Simulation summary

When tetragonal Be1 P4 Si1 Sn1 Zn1 (I-4) is calculated with DFT-PBEsol (remark: doubtful), the mean high-frequency relative permittivity is 11.06 and the long-wavelength refractive index n_∞ averaged over polarisation directions is 3.326.